amorphous InGaZnO_x (In/Ga/Zn molar ratio 10/1/1), In atom (bonded to 5 O; 3.38 Å from the defect) at interstitial H (charge -1; as H on metal; nearest metals In at 1.8 Å, In at 2.7 Å, In at 2.7 Å, In at 3.1 Å and In at 3.1 Å) by DFT (r2SCAN) (remark: such values missed their lab check, which had only other elements; a learned potential made the glass; usually not the lowest form at this charge) → quadrupole coupling C_Q of ¹¹⁵In 117 MHz, field-gradient asymmetry η 0.41
amorphous In-Ga-Zn oxide (In:Ga:Zn = 3:1:2), In atom (bonded to 5 O; 3.20 Å from the defect) at interstitial H (charge -1; as a hydroxyl; nearest metals In at 2.4 Å, In at 2.5 Å, Ga at 2.6 Å, Zn at 2.7 Å and Zn at 2.8 Å) by HSE06 on r2SCAN geometries (remark: such values missed their lab check, which had only other elements; a learned potential made the glass; metals trap two of the electrons, and in HSE06 such forms are almost never as stable as charge +1) → quadrupole coupling C_Q of ¹¹⁵In -185 MHz
amorphous InGaZnO_x (In/Ga/Zn molar ratio 4/2/3), In atom (bonded to 6 O; 3.63 Å from the defect) at interstitial H (charge -1; as H on metal; nearest metals Ga at 1.8 Å, In at 1.8 Å, Zn at 2.5 Å, In at 2.8 Å and Ga at 2.8 Å) by DFT (r2SCAN) (remark: such values missed their lab check, which had only other elements; a learned potential made the glass; usually not the lowest form at this charge) → quadrupole coupling C_Q of ¹¹⁵In -105 MHz, field-gradient asymmetry η 0.73
amorphous InGaZnO_x (In/Ga/Zn molar ratio 3/1/1), In atom (bonded to 5 O and 1 H; to 5 O without the defect; 2.17 Å from the defect) at interstitial H (charge -1; as H on metal; nearest metals In at 1.8 Å, In at 2.2 Å, Ga at 2.9 Å, In at 3.0 Å and Zn at 3.7 Å) by HSE06 on r2SCAN geometries (remark: such values missed their lab check, which had only other elements; a learned potential made the glass; usually not the lowest form at this charge; includes a lasting rearrangement of the glass; the sign means little, as η is near 1) → quadrupole coupling C_Q of ¹¹⁵In -310 MHz